Within r2SCAN, ZnNaHSe (R-3m) (at T = 300 K) is found to have a median speed (heat carriers along the best direction) of 1.5 km/s and a median lifetime (heat carriers along the best direction) of 5.6 ps.
HfBa<sub>6</sub>O<sub>8</sub> (Fm-3m) was studied in r2SCAN, where its strongest infrared line equals 254 cm-1, its strongest infrared line's intensity equals 4573 km/mol, its total infrared intensity equals 11315 km/mol and its highest polar longitudinal frequency equals 460 cm-1.
AgCsPSe<sub>3</sub> (P2<sub>1</sub>/c) (at T = 300 K) was studied in r²SCAN+rVV10, where its cubic forces at classical thermal displacements percent of harmonic equals 20, its four phonon percent of heat carrying phonons scattering equals 23 and its tunnelling percent of conductivity equals 32.
Within r²SCAN+U, FeMn<sub>2</sub>Sr<sub>3</sub>O<sub>9</sub> (P-3m1) is found to have a vibrational free energy (50 K) of 58 meV/atom, a vibrational free energy (100 K) of 56 meV/atom, a vibrational free energy (200 K) of 47 meV/atom, a vibrational free energy (298 K) of 29 meV/atom, a vibrational free energy (600 K) of -64 meV/atom and a vibrational free energy (1000 K) of -243 meV/atom.